Q: What does DFT (r2SCAN) give for a dilute Co solute in Pd [Fm-3m] (remark: it replaces Pd)?
A: The heat of solution from its element is -0.16 eV, the heat of solution at saturation is 0.03 eV, the change of volume is -2.9 Å³ per solute atom and the solute moment is 2.4 μB.

Task: estimate the DFT (r2SCAN) result for Ni20P13Y6(10-10) [P-6] (Ni-terminated, with NiP beneath and, on the other side, Y-terminated, with P beneath).
Answer: mean surface energy 1.60 J/m² and mean tensile surface stress averaged over directions 1.1 N/m